Calculated properties

HSE06 predicts that an N vacancy near the interface of Si3N4 on GaN(1-100) (5.2 Å into the amorphous Si3N4 from interface 2, at a site bonded to 3 Si) (remark: one site in one model; its rebonding leaves an atom further out short of a bond) has a net spin polarization N↑ − N↓ in charge state +2 of 1 μ_B, a minimum silicon–silicon separation across the vacancy in the +2 charge state of 3.11 Å and a maximum Hirshfeld spin moment on a single atom (Si), charge state +2 of 0.55 μ_B.